Task: estimate the LAK with a full core hole on r²SCAN geometries result for an O atom (neighbours Ga at 1.88 Å (which has 4 O), Zn at 1.94 Å (4 O), Zn at 1.95 Å (4 O), Ga at 2.32 Å (5 O)) in amorphous GaZnO_x (Ga/Zn = 1/1) (sample 5, generated by quenching, no defect introduced, smeared by 1 eV, energy axis anchored to the peak position measured for ZnO) (remark: not checked against measurements; a learned potential made the glass).
Answer: O K-edge absorption intensity at the top of peak 1 of 4 (as a cross section) 1.34 Mb, absolute height of the 2nd of 4 peaks in the oxygen K-edge absorption spectrum 0.64 Mb, O K-edge absorption cross section at the 3rd of 4 peaks 0.54 Mb and O K-edge XAS intensity at the top of peak 4 of 4 (as a cross section) 0.63 Mb

Task: estimate the LAK with a full core hole on r²SCAN geometries result for an O atom (neighbours Zn at 1.89 Å (which has 3 O), Zn at 1.96 Å (4 O), Zn at 2.00 Å (4 O), Zn at 2.04 Å (4 O); 2.74 Å from the defect) at an O vacancy (charge +2; the missing O was bonded to 1 In and 3 Zn; nearest metals Zn at 2.0 Å, Zn at 2.5 Å, In at 2.5 Å, Zn at 2.9 Å and Zn at 3.2 Å) in amorphous InGaZnO4 of low density (4.75 g/cm³) (1 eV broadening, energy scale calibrated to ZnO's measured peak) (remark: not checked against measurements; a learned potential made the glass).
Answer: O K-edge absorption intensity at the top of peak 1 of 3 (as a cross section) 0.85 Mb, absolute height of the 2nd of 3 peaks in the oxygen K-edge absorption spectrum 0.90 Mb and O K-edge absorption cross section at the 3rd of 3 peaks 0.39 Mb

Task: estimate the LAK with a full core hole on r²SCAN geometries result for an O atom (neighbours Ga at 1.90 Å (which has 4 O), Ga at 2.00 Å (5 O), Zn at 2.03 Å (4 O), Zn at 2.09 Å (4 O)) in amorphous GaZnO_x (Ga/Zn = 1/2) (sample 4, generated by quenching, no defect introduced, smeared by 1 eV, energy axis anchored to the peak position measured for ZnO) (remark: not checked against measurements; a learned potential made the glass).
Answer: O K-edge absorption intensity at the top of peak 1 of 2 (as a cross section) 1.02 Mb and absolute height of the 2nd of 2 peaks in the oxygen K-edge absorption spectrum 0.94 Mb

Task: estimate the r²SCAN with half a core hole result for an O atom (neighbours Ga at 1.86 Å (which has 4 O), In at 2.05 Å (4 O), In at 2.37 Å (6 O); 2.42 Å from the defect) at an O vacancy (charge 0; the missing O was bonded to 2 In and 1 Ga; nearest metals In at 1.6 Å, Ga at 1.6 Å, In at 2.3 Å, In at 3.2 Å and Ga at 3.5 Å) in amorphous InGaO_x (In/Ga = 3/1) (broadening of 1 eV, energy axis shifted so the ZnO peak matches experiment) (remark: not checked against measurements; a learned potential made the glass).
Answer: O K-edge absorption intensity at the top of peak 1 of 5 (as a cross section) 0.66 Mb, absolute height of the 2nd of 5 peaks in the oxygen K-edge absorption spectrum 0.87 Mb, O K-edge absorption cross section at the 3rd of 5 peaks 0.91 Mb, O K-edge XAS intensity at the top of peak 4 of 5 (as a cross section) 0.79 Mb and O K-edge XAS intensity at the top of peak 5 of 5 (as a cross section) 0.42 Mb

Task: estimate the r²SCAN with a full core hole result for an O atom (neighbours Ga at 1.85 Å (which has 4 O), Ga at 1.94 Å (5 O), Ga at 2.05 Å (5 O); 2.5 Å from the defect) at an O vacancy (charge +2; the missing O was bonded to 3 Ga; nearest metals Ga at 2.2 Å, Ga at 2.5 Å, Ga at 2.5 Å, Ga at 3.0 Å and Ga at 3.6 Å) in Ga2O3 in the amorphous phase (broadening of 1 eV, energy axis shifted so the ZnO peak matches experiment) (remark: not checked against measurements; a learned potential made the glass).
Answer: O K-edge absorption intensity at the top of peak 1 of 5 (as a cross section) 1.03 Mb, absolute height of the 2nd of 5 peaks in the oxygen K-edge absorption spectrum 0.90 Mb, O K-edge absorption cross section at the 3rd of 5 peaks 0.76 Mb, O K-edge XAS intensity at the top of peak 4 of 5 (as a cross section) 0.70 Mb and O K-edge XAS intensity at the top of peak 5 of 5 (as a cross section) 0.36 Mb

Q: What does r²SCAN with a full core hole give for an O atom (neighbours Ga at 1.82 Å (which has 4 O), Zn at 2.00 Å (4 O), In at 2.12 Å (6 O)) in amorphous multicomponent oxide with In, Ga and Zn cations in a mole ratio of 1:4:1 (sample 6, generated by quenching, no defect introduced, smeared by 1 eV, energy axis anchored to the peak position measured for ZnO) (remark: not checked against measurements; a learned potential made the glass)?
A: The O K-edge absorption intensity at the top of peak 1 of 3 (as a cross section) is 0.89 Mb, the absolute height of the 2nd of 3 peaks in the oxygen K-edge absorption spectrum is 0.90 Mb and the O K-edge absorption cross section at the 3rd of 3 peaks is 0.44 Mb.

Q: What does r²SCAN with a full core hole give for an O atom (neighbours Zn at 1.92 Å (which has 4 O), Zn at 1.93 Å (4 O), In at 2.06 Å (5 O), Zn at 2.32 Å (4 O); 3.52 Å from the defect) at an O vacancy (charge +2; the missing O was bonded to 2 In and 1 Zn; nearest metals In at 2.4 Å, In at 2.4 Å, Zn at 2.7 Å, Zn at 3.0 Å and Zn at 3.4 Å) in amorphous InZnO_x (In/Zn = 1/3) (broadening of 1 eV, energy axis shifted so the ZnO peak matches experiment) (remark: not checked against measurements; a learned potential made the glass)?
A: The O K-edge absorption intensity at the top of peak 1 of 3 (as a cross section) is 0.95 Mb, the absolute height of the 2nd of 3 peaks in the oxygen K-edge absorption spectrum is 0.86 Mb and the O K-edge absorption cross section at the 3rd of 3 peaks is 0.58 Mb.

Task: estimate the LAK with a full core hole on r²SCAN geometries result for an O atom (neighbours Zn at 1.94 Å (which has 4 O), Zn at 1.99 Å (4 O), Zn at 2.10 Å (5 O), In at 2.15 Å (6 O); 3.1 Å from the defect) at an O vacancy (charge +2; the missing O was bonded to 4 Zn; nearest metals Zn at 2.2 Å, Zn at 2.2 Å, Zn at 2.3 Å, Zn at 2.6 Å and In at 2.9 Å) in amorphous InZnO_x (In/Zn = 1/5) (broadening of 1 eV, energy axis shifted so the ZnO peak matches experiment) (remark: not checked against measurements; a learned potential made the glass).
Answer: O K-edge absorption intensity at the top of peak 1 of 2 (as a cross section) 0.95 Mb and absolute height of the 2nd of 2 peaks in the oxygen K-edge absorption spectrum 0.64 Mb

Q: What does r²SCAN with half a core hole give for an O atom (neighbours Ga at 1.85 Å (which has 4 O), Ga at 1.87 Å (5 O), Ga at 1.93 Å (5 O)) in amorphous In-Ga oxide (In:Ga = 1:5) (defect-free, quenched sample 3, 1 eV broadening, energy scale calibrated to ZnO's measured peak) (remark: not checked against measurements; a learned potential made the glass)?
A: The O K-edge absorption intensity at the top of peak 1 of 2 (as a cross section) is 0.83 Mb and the absolute height of the 2nd of 2 peaks in the oxygen K-edge absorption spectrum is 1.37 Mb.

Task: estimate the r²SCAN with a full core hole result for an O atom (neighbours Zn at 1.93 Å (which has 5 O), In at 2.10 Å (5 O), In at 2.14 Å (6 O)) in amorphous In-Zn oxide (In:Zn = 5:1) (defect-free, quenched sample 3, 1 eV broadening, energy scale calibrated to ZnO's measured peak) (remark: not checked against measurements; a learned potential made the glass).
Answer: O K-edge absorption intensity at the top of peak 1 of 2 (as a cross section) 1.03 Mb and absolute height of the 2nd of 2 peaks in the oxygen K-edge absorption spectrum 0.54 Mb

Task: estimate the LAK with a full core hole on r²SCAN geometries result for an O atom (neighbours Zn at 1.94 Å (which has 3 O), Zn at 1.97 Å (3 O), Zn at 2.01 Å (4 O), Zn at 2.06 Å (4 O); 3.24 Å from the defect) at an O vacancy (charge 0; the missing O was bonded to 2 In and 2 Zn; nearest metals In at 1.3 Å, Zn at 2.1 Å, In at 2.4 Å, Zn at 3.1 Å and Zn at 3.1 Å) in amorphous In-Ga-Zn oxide (In:Ga:Zn = 2:1:3) (1 eV broadening, energy scale calibrated to ZnO's measured peak) (remark: not checked against measurements; a learned potential made the glass).
Answer: O K-edge absorption intensity at the top of peak 1 of 4 (as a cross section) 0.84 Mb, absolute height of the 2nd of 4 peaks in the oxygen K-edge absorption spectrum 1.02 Mb, O K-edge absorption cross section at the 3rd of 4 peaks 0.83 Mb and O K-edge XAS intensity at the top of peak 4 of 4 (as a cross section) 0.49 Mb

Q: What does r²SCAN with a full core hole give for an O atom (neighbours Ga at 1.85 Å (which has 4 O), Ga at 1.90 Å (4 O), Zn at 1.92 Å (4 O); 2.28 Å from the defect) at an O vacancy (charge 0; the missing O was bonded to 1 In, 1 Ga and 2 Zn; nearest metals In at 1.5 Å, Zn at 1.8 Å, Ga at 2.0 Å, Zn at 2.5 Å and Ga at 3.6 Å) in amorphous multicomponent oxide with In, Ga and Zn cations in a mole ratio of 1:3:2 (broadening of 1 eV, energy axis shifted so the ZnO peak matches experiment) (remark: not checked against measurements; a learned potential made the glass)?
A: The O K-edge absorption intensity at the top of peak 1 of 2 (as a cross section) is 1.05 Mb and the absolute height of the 2nd of 2 peaks in the oxygen K-edge absorption spectrum is 0.63 Mb.

Q: What does r²SCAN with half a core hole give for an O atom (neighbours Zn at 1.95 Å (which has 4 O), Zn at 1.97 Å (4 O), Zn at 1.98 Å (4 O), Zn at 1.99 Å (4 O)) in amorphous Ga-Zn oxide (Ga:Zn = 1:5) (defect-free, quenched sample 4, 1 eV broadening, energy scale calibrated to ZnO's measured peak) (remark: not checked against measurements; a learned potential made the glass)?
A: The O K-edge absorption intensity at the top of peak 1 of 3 (as a cross section) is 1.08 Mb, the absolute height of the 2nd of 3 peaks in the oxygen K-edge absorption spectrum is 0.52 Mb and the O K-edge absorption cross section at the 3rd of 3 peaks is 0.49 Mb.

Task: estimate the r²SCAN with half a core hole result for an O atom (neighbours Ga at 1.85 Å (which has 4 O), Zn at 1.95 Å (4 O), In at 2.16 Å (5 O)) in amorphous multicomponent oxide with In, Ga and Zn cations in a mole ratio of 3:2:1 (sample 1, generated by quenching, no defect introduced, smeared by 1 eV, energy axis anchored to the peak position measured for ZnO) (remark: not checked against measurements; a learned potential made the glass).
Answer: O K-edge absorption intensity at the top of peak 1 of 3 (as a cross section) 0.99 Mb, absolute height of the 2nd of 3 peaks in the oxygen K-edge absorption spectrum 0.87 Mb and O K-edge absorption cross section at the 3rd of 3 peaks 0.50 Mb

Task: estimate the r²SCAN with half a core hole result for an O atom (neighbours Ga at 1.86 Å (which has 4 O), Zn at 1.95 Å (4 O), Zn at 1.95 Å (4 O)) in amorphous multicomponent oxide with In, Ga and Zn cations in a mole ratio of 1:1:4 (sample 5, generated by quenching, no defect introduced, smeared by 1 eV, energy axis anchored to the peak position measured for ZnO) (remark: not checked against measurements; a learned potential made the glass).
Answer: O K-edge absorption intensity at the top of peak 1 of 2 (as a cross section) 1.01 Mb and absolute height of the 2nd of 2 peaks in the oxygen K-edge absorption spectrum 1.37 Mb

Q: What does r²SCAN with a full core hole give for an O atom (neighbours Ga at 1.85 Å (which has 4 O), Ga at 1.90 Å (5 O), In at 2.11 Å (5 O); 2.6 Å from the defect) at an O vacancy (charge +2; the missing O was bonded to 3 Ga; nearest metals Ga at 1.8 Å, Ga at 2.1 Å, Ga at 2.8 Å, In at 3.1 Å and Ga at 3.5 Å) in amorphous In-Ga oxide (In:Ga = 1:2) (1 eV broadening, energy scale calibrated to ZnO's measured peak) (remark: not checked against measurements; a learned potential made the glass)?
A: The O K-edge absorption intensity at the top of peak 1 of 2 (as a cross section) is 1.51 Mb and the absolute height of the 2nd of 2 peaks in the oxygen K-edge absorption spectrum is 0.70 Mb.

Q: What does r²SCAN with a full core hole give for an O atom (neighbours Ga at 1.88 Å (which has 5 O), In at 2.07 Å (5 O), In at 2.22 Å (6 O); 3.53 Å from the defect) at an O vacancy (charge +2; the missing O was bonded to 2 In and 1 Ga; nearest metals Ga at 2.6 Å, In at 2.6 Å, In at 2.8 Å, In at 3.2 Å and In at 3.4 Å) in amorphous InGaO_x (In/Ga = 2/1) (broadening of 1 eV, energy axis shifted so the ZnO peak matches experiment) (remark: not checked against measurements; a learned potential made the glass; includes a lasting rearrangement of the glass)?
A: The O K-edge absorption intensity at the top of peak 1 of 4 (as a cross section) is 1.07 Mb, the absolute height of the 2nd of 4 peaks in the oxygen K-edge absorption spectrum is 0.63 Mb, the O K-edge absorption cross section at the 3rd of 4 peaks is 0.66 Mb and the O K-edge XAS intensity at the top of peak 4 of 4 (as a cross section) is 0.44 Mb.

Q: What does LAK with a full core hole on r²SCAN geometries give for an O atom (of a hydroxyl; neighbours Ga at 1.89 Å (which has 4 O), Ga at 1.90 Å (4 O); H at 0.991 Å; 0.99 Å from the defect) at interstitial H (charge +1; as a hydroxyl; nearest metals Ga at 2.4 Å, Ga at 2.5 Å, Ga at 2.7 Å, Ga at 3.1 Å and Ga at 3.4 Å) in amorphous GaZnO_x (Ga/Zn = 5/1) (broadening of 1 eV, energy axis shifted so the ZnO peak matches experiment) (remark: not checked against measurements; a learned potential made the glass; includes a lasting rearrangement of the glass)?
A: The O K-edge absorption intensity at the top of peak 1 of 3 (as a cross section) is 1.17 Mb, the absolute height of the 2nd of 3 peaks in the oxygen K-edge absorption spectrum is 1.35 Mb and the O K-edge absorption cross section at the 3rd of 3 peaks is 0.54 Mb.

Q: What does r²SCAN with a full core hole give for an O atom (neighbours Zn at 1.92 Å (which has 4 O), In at 2.07 Å (5 O), In at 2.10 Å (6 O), In at 2.42 Å (6 O); 1.86 Å from the defect) at an O vacancy (charge +2; the missing O was bonded to 3 In and 1 Zn; nearest metals Zn at 1.9 Å, In at 2.3 Å, In at 2.6 Å, In at 2.7 Å and In at 3.2 Å) in amorphous InZnO_x (In/Zn = 2/1) (broadening of 1 eV, energy axis shifted so the ZnO peak matches experiment) (remark: not checked against measurements; a learned potential made the glass)?
A: The O K-edge absorption intensity at the top of peak 1 of 3 (as a cross section) is 1.22 Mb, the absolute height of the 2nd of 3 peaks in the oxygen K-edge absorption spectrum is 0.64 Mb and the O K-edge absorption cross section at the 3rd of 3 peaks is 0.44 Mb.

Q: What does r²SCAN with a full core hole give for an O atom (neighbours In at 2.09 Å (which has 5 O), In at 2.21 Å (6 O), In at 2.27 Å (6 O), In at 2.28 Å (6 O)) in amorphous In-Ga-Zn oxide (In:Ga:Zn = 4:2:3) (defect-free, quenched sample 5, 1 eV broadening, energy scale calibrated to ZnO's measured peak) (remark: not checked against measurements; a learned potential made the glass)?
A: The O K-edge absorption intensity at the top of peak 1 of 4 (as a cross section) is 0.76 Mb, the absolute height of the 2nd of 4 peaks in the oxygen K-edge absorption spectrum is 0.77 Mb, the O K-edge absorption cross section at the 3rd of 4 peaks is 0.81 Mb and the O K-edge XAS intensity at the top of peak 4 of 4 (as a cross section) is 0.35 Mb.

Q: What does r²SCAN with half a core hole give for an O atom (neighbours Ga at 1.84 Å (which has 4 O), Zn at 1.92 Å (5 O), Zn at 2.02 Å (4 O), Zn at 2.18 Å (4 O)) in amorphous Ga-Zn oxide (Ga:Zn = 2:1) (defect-free, quenched sample 6, 1 eV broadening, energy scale calibrated to ZnO's measured peak) (remark: not checked against measurements; a learned potential made the glass)?
A: The O K-edge absorption intensity at the top of peak 1 of 4 (as a cross section) is 0.95 Mb, the absolute height of the 2nd of 4 peaks in the oxygen K-edge absorption spectrum is 1.04 Mb, the O K-edge absorption cross section at the 3rd of 4 peaks is 0.73 Mb and the O K-edge XAS intensity at the top of peak 4 of 4 (as a cross section) is 0.52 Mb.

Task: estimate the r²SCAN with half a core hole result for an O atom (of a hydroxyl; neighbours Zn at 1.99 Å (which has 4 O), In at 2.16 Å (6 O), Ga at 2.30 Å (5 O); H at 0.973 Å; 0.97 Å from the defect) at interstitial H (charge +1; as a hydroxyl; nearest metals Zn at 2.5 Å, In at 2.7 Å, Ga at 2.8 Å, Ga at 3.0 Å and In at 3.1 Å) in amorphous multicomponent oxide with In, Ga and Zn cations in a mole ratio of 3:1:2 (broadening of 1 eV, energy axis shifted so the ZnO peak matches experiment) (remark: not checked against measurements; a learned potential made the glass; the structure isn't a minimum in HSE06).
Answer: O K-edge peak absorption cross section (single peak) 1.37 Mb

Task: estimate the r²SCAN with half a core hole result for an O atom (neighbours Zn at 1.97 Å (which has 4 O), In at 2.09 Å (5 O), In at 2.17 Å (6 O), In at 2.28 Å (5 O)) in amorphous In-Zn oxide (In:Zn = 1:2) (defect-free, quenched sample 6, 1 eV broadening, energy scale calibrated to ZnO's measured peak) (remark: not checked against measurements; a learned potential made the glass).
Answer: O K-edge absorption intensity at the top of peak 1 of 2 (as a cross section) 0.69 Mb and absolute height of the 2nd of 2 peaks in the oxygen K-edge absorption spectrum 1.26 Mb

Task: estimate the r²SCAN with half a core hole result for an O atom (neighbours Ga at 1.83 Å (which has 4 O), Ga at 1.86 Å (4 O), In at 2.14 Å (6 O)) in amorphous multicomponent oxide with In, Ga and Zn cations in a mole ratio of 1:2:1 (sample 6, generated by quenching, no defect introduced, smeared by 1 eV, energy axis anchored to the peak position measured for ZnO) (remark: not checked against measurements; a learned potential made the glass).
Answer: O K-edge absorption intensity at the top of peak 1 of 2 (as a cross section) 0.99 Mb and absolute height of the 2nd of 2 peaks in the oxygen K-edge absorption spectrum 1.04 Mb

Q: What does r²SCAN with half a core hole give for an O atom (neighbours Ga at 1.81 Å (which has 4 O), Zn at 1.92 Å (5 O), Zn at 1.94 Å (4 O)) in amorphous multicomponent oxide with In, Ga and Zn cations in a mole ratio of 1:3:6 (sample 6, generated by quenching, no defect introduced, smeared by 1 eV, energy axis anchored to the peak position measured for ZnO) (remark: not checked against measurements; a learned potential made the glass)?
A: The O K-edge absorption intensity at the top of peak 1 of 2 (as a cross section) is 1.23 Mb and the absolute height of the 2nd of 2 peaks in the oxygen K-edge absorption spectrum is 0.62 Mb.

Q: What does r²SCAN with half a core hole give for an O atom (of a hydroxyl; neighbours Zn at 2.03 Å (which has 5 O), Zn at 2.20 Å (4 O), In at 2.28 Å (5 O); H at 0.968 Å; 0.97 Å from the defect) at interstitial H (charge +1; as a hydroxyl; nearest metals Zn at 2.5 Å, Zn at 2.6 Å, In at 2.8 Å, In at 2.8 Å and In at 3.2 Å) in amorphous multicomponent oxide with In, Ga and Zn cations in a mole ratio of 2:1:2 (broadening of 1 eV, energy axis shifted so the ZnO peak matches experiment) (remark: not checked against measurements; a learned potential made the glass; includes a lasting rearrangement of the glass)?
A: The O K-edge absorption intensity at the top of peak 1 of 3 (as a cross section) is 1.01 Mb, the absolute height of the 2nd of 3 peaks in the oxygen K-edge absorption spectrum is 1.09 Mb and the O K-edge absorption cross section at the 3rd of 3 peaks is 0.56 Mb.

Task: estimate the r²SCAN with half a core hole result for an O atom (neighbours Ga at 1.88 Å (which has 3 O), In at 2.05 Å (5 O), In at 2.18 Å (6 O); 2.96 Å from the defect) at an O vacancy (charge 0; the missing O was bonded to 1 In, 1 Ga and 1 Zn; nearest metals Ga at 1.4 Å, Zn at 1.6 Å, In at 2.1 Å, Zn at 3.3 Å and Zn at 3.4 Å) in amorphous multicomponent oxide with In, Ga and Zn cations in a mole ratio of 5:1:3 (broadening of 1 eV, energy axis shifted so the ZnO peak matches experiment) (remark: not checked against measurements; a learned potential made the glass).
Answer: O K-edge absorption intensity at the top of peak 1 of 2 (as a cross section) 0.86 Mb and absolute height of the 2nd of 2 peaks in the oxygen K-edge absorption spectrum 1.16 Mb

Q: What does LAK with a full core hole on r²SCAN geometries give for an O atom (neighbours Ga at 1.92 Å (which has 5 O), In at 2.08 Å (4 O), Zn at 2.09 Å (5 O), In at 2.22 Å (6 O)) in amorphous multicomponent oxide with In, Ga and Zn cations in a mole ratio of 3:1:1 (sample 8, generated by quenching, no defect introduced, smeared by 1 eV, energy axis anchored to the peak position measured for ZnO) (remark: not checked against measurements; a learned potential made the glass)?
A: The O K-edge absorption intensity at the top of peak 1 of 3 (as a cross section) is 1.17 Mb, the absolute height of the 2nd of 3 peaks in the oxygen K-edge absorption spectrum is 0.94 Mb and the O K-edge absorption cross section at the 3rd of 3 peaks is 0.50 Mb.

Task: estimate the r²SCAN with half a core hole result for an O atom (neighbours Zn at 1.95 Å (which has 4 O), Zn at 2.00 Å (5 O), In at 2.20 Å (6 O), In at 2.35 Å (6 O)) in amorphous InZnO_x (In/Zn = 1/1) (sample 6, generated by quenching, no defect introduced, smeared by 1 eV, energy axis anchored to the peak position measured for ZnO) (remark: not checked against measurements; a learned potential made the glass).
Answer: O K-edge absorption intensity at the top of peak 1 of 3 (as a cross section) 1.22 Mb, absolute height of the 2nd of 3 peaks in the oxygen K-edge absorption spectrum 0.74 Mb and O K-edge absorption cross section at the 3rd of 3 peaks 0.59 Mb

Task: estimate the LAK with a full core hole on r²SCAN geometries result for an O atom (neighbours Ga at 1.85 Å (which has 5 O), In at 2.10 Å (5 O), In at 2.15 Å (6 O), Zn at 2.38 Å (5 O)) in amorphous multicomponent oxide with In, Ga and Zn cations in a mole ratio of 1:1:2 (sample 5, generated by quenching, no defect introduced, smeared by 1 eV, energy axis anchored to the peak position measured for ZnO) (remark: not checked against measurements; a learned potential made the glass).
Answer: O K-edge absorption intensity at the top of peak 1 of 3 (as a cross section) 0.87 Mb, absolute height of the 2nd of 3 peaks in the oxygen K-edge absorption spectrum 1.15 Mb and O K-edge absorption cross section at the 3rd of 3 peaks 0.73 Mb

Task: estimate the r²SCAN with a full core hole result for an O atom (neighbours Ga at 1.80 Å (which has 4 O), Zn at 2.07 Å (5 O), In at 2.12 Å (5 O)) in amorphous multicomponent oxide with In, Ga and Zn cations in a mole ratio of 2:1:1 (sample 6, generated by quenching, no defect introduced, smeared by 1 eV, energy axis anchored to the peak position measured for ZnO) (remark: not checked against measurements; a learned potential made the glass).
Answer: O K-edge absorption intensity at the top of peak 1 of 2 (as a cross section) 1.23 Mb and absolute height of the 2nd of 2 peaks in the oxygen K-edge absorption spectrum 0.74 Mb